crystal & space group & system & theory & result \\
\hline
CaAgAuZn2 & Imm2 & 197Au Mössbauer resonance & r²SCAN & nuclear quadrupole splitting of Au -2.14 mm/s; Au-site Vzz -20.1 ×10²¹ V/m²; η of the EFG at Au 0.15 \\
AuScSnS3 & Cmcm & 197Au Mössbauer spectrum & r²SCAN & nuclear quadrupole splitting of Au -4.45 mm/s; Au-site Vzz -41.9 ×10²¹ V/m²; η of the EFG at Au 0.03 \\
Y2Pt3AuGa4 & P-4m2 & 197Au Mössbauer resonance & r²SCAN & nuclear quadrupole splitting of Au 0.69 mm/s; Au-site Vzz 6.49 ×10²¹ V/m²; η of the EFG at Au 0.00 \\
Zr4RhIr & I422 & 193Ir Mössbauer resonance & r²SCAN & nuclear quadrupole splitting of Ir -2.54 mm/s; Ir-site Vzz -16.4 ×10²¹ V/m²; η of the EFG at Ir 0.00 \\
Ba2AuGa3Sn4 & P-4m2 & 197Au Mössbauer resonance & r²SCAN & nuclear quadrupole splitting of Au -0.70 mm/s; Au-site Vzz -6.62 ×10²¹ V/m²; η of the EFG at Au 0.00 \\
Fr3LiIrO4 & C2/c & 193Ir Mössbauer resonance & r²SCAN & nuclear quadrupole splitting of Ir 7.90 mm/s; Ir-site Vzz 51.0 ×10²¹ V/m²; η of the EFG at Ir 0.14 \\
LaRhIrGa2 & P4/nmm & 193Ir Mössbauer resonance & r²SCAN & nuclear quadrupole splitting of Ir -2.03 mm/s; Ir-site Vzz -13.2 ×10²¹ V/m²; η of the EFG at Ir 0.00 \\
PdAu2Zn3 & P4/mmm & 197Au Mössbauer resonance & r²SCAN & nuclear quadrupole splitting of Au 0.20 mm/s; Au-site Vzz 1.86 ×10²¹ V/m²; η of the EFG at Au 0.00 \\
ScZrFeIr & F-43m & 193Ir Mössbauer resonance & r²SCAN & nuclear quadrupole splitting of Ir -0.39 mm/s; Ir-site Vzz -2.50 ×10²¹ V/m²; η of the EFG at Ir 0.00 \\
Ca3AuZn3 & C2/m & 197Au Mössbauer resonance & r²SCAN & nuclear quadrupole splitting of Au -1.34 mm/s; Au-site Vzz -11.4 ×10²¹ V/m²; η of the EFG at Au 0.83 \\
Ba2Pt3AuSb4 & P-4m2 & 197Au Mössbauer spectrum & r²SCAN+rVV10 & nuclear quadrupole splitting of Au -0.74 mm/s; Au-site Vzz -6.96 ×10²¹ V/m²; η of the EFG at Au 0.00 \\
SrIrIn2Ga2 & Pmma & 193Ir Mössbauer spectrum & r²SCAN & nuclear quadrupole splitting of Ir 0.52 mm/s; Ir-site Vzz 3.34 ×10²¹ V/m²; η of the EFG at Ir 0.00 \\
La5Au2 & C2/c & 197Au Mössbauer resonance & r²SCAN & nuclear quadrupole splitting of Au 2.43 mm/s; Au-site Vzz 21.9 ×10²¹ V/m²; η of the EFG at Au 0.54 \\
Fe2Pd8Au & Immm & 197Au Mössbauer resonance & r²SCAN & nuclear quadrupole splitting of Au 0.16 mm/s; Au-site Vzz 1.31 ×10²¹ V/m²; η of the EFG at Au 0.98 \\
Nb6Mo5Ir & Immm & 193Ir Mössbauer resonance & r²SCAN & nuclear quadrupole splitting of Ir 0.40 mm/s; Ir-site Vzz 2.60 ×10²¹ V/m²; η of the EFG at Ir 0.10 \\
In4SnTe3 & I4/mcm & 119Sn Mössbauer resonance & r²SCAN+rVV10 & nuclear quadrupole splitting of Sn 0.28 mm/s; Sn-site Vzz -3.39 ×10²¹ V/m²; η of the EFG at Sn 0.00 \\
Y3RhAu2In3 & P-62m & 197Au Mössbauer resonance & r²SCAN & nuclear quadrupole splitting of Au 2.90 mm/s; Au-site Vzz 27.4 ×10²¹ V/m²; η of the EFG at Au 0.00 \\
LaAuGa3 & I4mm & 197Au Mössbauer resonance & r²SCAN & nuclear quadrupole splitting of Au -0.38 mm/s; Au-site Vzz -3.56 ×10²¹ V/m²; η of the EFG at Au 0.00 \\
Pt8AuB5 & C2/m & 197Au Mössbauer resonance & r²SCAN & nuclear quadrupole splitting of Au -1.71 mm/s; Au-site Vzz -15.7 ×10²¹ V/m²; η of the EFG at Au 0.42 \\
Sc4IrAu2Zn & R-3m & 193Ir Mössbauer resonance & r²SCAN & nuclear quadrupole splitting of Ir 0.81 mm/s; Ir-site Vzz 5.26 ×10²¹ V/m²; η of the EFG at Ir 0.00 \\
MnPtAu2 & P4/mmm & 197Au Mössbauer spectrum & r²SCAN & nuclear quadrupole splitting of Au 1.38 mm/s \\
V2Rh6Ir & C2/m & 193Ir Mössbauer resonance & r²SCAN & nuclear quadrupole splitting of Ir -1.58 mm/s; Ir-site Vzz -10.2 ×10²¹ V/m²; η of the EFG at Ir 0.14 \\
CaMg5Au2 & Immm & 197Au Mössbauer spectrum & r²SCAN & nuclear quadrupole splitting of Au -0.95 mm/s; Au-site Vzz -8.70 ×10²¹ V/m²; η of the EFG at Au 0.42 \\
SrPtAuBi2 & P21/m & 197Au Mössbauer resonance & r²SCAN+rVV10 & nuclear quadrupole splitting of Au -0.61 mm/s; Au-site Vzz -5.35 ×10²¹ V/m²; η of the EFG at Au 0.71 \\
Sr6IrZn2 & P21/c & 193Ir Mössbauer spectrum & r²SCAN & nuclear quadrupole splitting of Ir 0.56 mm/s; Ir-site Vzz 3.47 ×10²¹ V/m²; η of the EFG at Ir 0.51 \\
ZrRhIrGa & I-4m2 & 193Ir Mössbauer spectrum & r²SCAN & nuclear quadrupole splitting of Ir 1.42 mm/s; Ir-site Vzz 9.21 ×10²¹ V/m²; η of the EFG at Ir 0.00 \\
TiIrAu & C2/m & 193Ir Mössbauer resonance & r²SCAN & nuclear quadrupole splitting of Ir -2.36 mm/s; Ir-site Vzz -15.3 ×10²¹ V/m²; η of the EFG at Ir 0.06 \\
SrNiIrZn & R3m & 193Ir Mössbauer resonance & r²SCAN & nuclear quadrupole splitting of Ir 1.22 mm/s; Ir-site Vzz 7.89 ×10²¹ V/m²; η of the EFG at Ir 0.00 \\
NbIrSe4 & Cm & 193Ir Mössbauer spectrum & r²SCAN+rVV10 & nuclear quadrupole splitting of Ir 1.81 mm/s; Ir-site Vzz 11.4 ×10²¹ V/m²; η of the EFG at Ir 0.44 \\
YIrGe2 & Immm & 193Ir Mössbauer spectrum & r²SCAN & nuclear quadrupole splitting of Ir -2.59 mm/s; Ir-site Vzz -15.4 ×10²¹ V/m²; η of the EFG at Ir 0.75 \\
SrIrO3 & C2/c & 193Ir Mössbauer resonance & r²SCAN & nuclear quadrupole splitting of Ir 4.02 mm/s; Ir-site Vzz 25.5 ×10²¹ V/m²; η of the EFG at Ir 0.39 \\
Cs5IrO6 & C2/m & 193Ir Mössbauer resonance & r²SCAN & nuclear quadrupole splitting of Ir -2.34 mm/s; Ir-site Vzz -14.9 ×10²¹ V/m²; η of the EFG at Ir 0.33 \\